Simulation summary

[LAK on r2SCAN geometries] 4H-SiC:Zn (P63mc, [Zn] = 1.3×10²¹ cm⁻³, 2.78% of C sites), periodic array of neutral dopants, site beside 4 Si (hexagonal), at the undoped r2SCAN lattice, site symmetry 3m, no spin-orbit coupling (remark: not checked against measurements; another form is close in energy, and other methods may prefer it): calculated mean energy of the second-lowest minority-spin impurity band in the gap (above the valence band edge) = 2.21 eV, calculated bottom of the second-lowest minority-spin impurity band in the gap (above the valence band edge) = 1.87 eV, calculated top of the second-lowest minority-spin impurity band in the gap (above the valence band edge) = 2.92 eV, filling of the second-lowest minority-spin impurity band in the gap = 2 %, share on Zn of the second-lowest minority-spin impurity band in the gap = 30 %, share on Zn's neighbors of the second-lowest minority-spin impurity band in the gap = 34 %
[r²SCAN] cubic SiC (3C, F-43m) with 6.25% of the carbon atoms replaced by thallium (3.0×10²¹ cm⁻³), periodic array of neutral dopants, at the undoped r2SCAN lattice, no spin-orbit coupling (remark: not checked against measurements; the valence band edge is ill-defined): calculated mean energy of the second-lowest minority-spin impurity band in the gap (above the valence band edge) = 1.56 eV, calculated bottom of the second-lowest minority-spin impurity band in the gap (above the valence band edge) = 1.19 eV, calculated top of the second-lowest minority-spin impurity band in the gap (above the valence band edge) = 2.09 eV, filling of the second-lowest minority-spin impurity band in the gap = 83 %, share on Tl of the second-lowest minority-spin impurity band in the gap = 31 %, share on Tl's neighbors of the second-lowest minority-spin impurity band in the gap = 25 %